formula & space group & system & method & remark & result \\
\hline
Cu grain-boundary diffusion in fcc Al along the Σ5 (310)[001] symmetric tilt boundary & - & - & r2SCAN meta-GGA & this method missed its lab check & activation energy including any defect formation (along [001]) 0.73 eV; activation energy including any defect formation (along [1-30]) 1.39 eV; activation energy in the easiest direction minus the bulk's -0.66 eV; activation energy in the easiest direction minus the bulk's, plus the segregation energy -1.10 eV \\
La,V-codoped polar orthorhombic HfO$_2$ (Pca2₁) with 6.25% La and 6.25% V on the cation sites & - & zero stress, single Hf$_{28}$La$_2$V$_2$O$_{64}$ SQS, homogeneous polarization switching via Pbcm, O ions crossing the cation planes & DFT (PBEsol) & not checked against measurements & switching barrier 128.4 meV per formula unit; energy of the reversed state relative to the start, with the dopants left in place 14.7 meV per formula unit; spontaneous polarization (half the charge switched along c) 77.8 μC/cm² \\
GaAlAs2 (P-4m2) with Be on 3.12% of the Ga sites (3.4×10²⁰ cm⁻³) & - & ordered alloy, periodic array of neutral dopants, at the undoped r2SCAN lattice, no spin-orbit coupling & TASK on r²SCAN geometries & not checked against measurements & Fermi level below the valence band edge (undoped host with as many holes in jellium) 0.126 eV \\
Si(001) 2x1 (rest of the surface covered with H) & - & reaction GeH3SiH3(g) → GeH3* + SiH3* (dissociative adsorption) at the two atoms of one dimer (bare Si and bare Si), slab area 2.36 nm² per cell & HSE06-D3(BJ)//r²SCAN+rVV10 & r2SCAN+rVV10 missed its lab check on barriers; a lower path may exist & activation barrier (from the adsorbed state) 0.93 eV; transition-state energy (relative to the separated reactants) 0.22 eV; reverse barrier 3.13 eV; overall barrier (largest rise from any state to a later one) 0.93 eV \\
monoclinic ZrO$_2$ & P2$_1$/c & C interstitial ($\mathrm{C_{i}}$), net magnetization 0 μB (q = +2), 1 μB (q = +1) & HSE06 hybrid DFT & one charge is never the lowest (negative U); the host also self-traps holes; such values missed their lab check & emission width at 0 K (hole capture at charge +1) 0.71 eV \\
uncovered (110) face of tantalum & - & F atom (bonded to 3 Ta of the surface) of reacted SiF4 (split into F3Si (on Ta) and F (on Ta)), surface coverage 0.81 nm⁻² & PBEsol ΔSCF on r²SCAN+rVV10 geometries & not checked against measurements; other products may be lower & core-level F 1s binding-energy shift (relative to F bonded to Si in gaseous SiF4, after adding the adsorbate-free surface's work function) -4.20 eV \\
amorphous In-Ga-Zn oxide (In:Ga:Zn = 1:2:1) & - & O atom (bonded to 1 In, 1 Ga and 1 Zn; 3.29 Å from the defect) at interstitial H (charge +1; as a hydroxyl; nearest metals Ga at 2.3 Å, In at 2.6 Å, Ga at 2.8 Å, Ga at 2.8 Å and Ga at 2.9 Å) & HSE06 on r²SCAN geometries & such values missed their lab check; a learned potential made the glass & quadrupole coupling C_Q of ¹⁷O 5.42 MHz \\
N vacancy with 2 H atoms added near the interface between Al$_2$O$_3$ and GaN(0001) & - & 0.9 Å from the Al$_2$O$_3$/N-face GaN(000$\bar{1}$) interface (interface 2), on the GaN side & HSE06 hybrid DFT & one site in one model; the passivant doesn't stay bonded at the defect; the defect moves or rebonds away from this site & net spin moment (charge state +5) 0.00 μB \\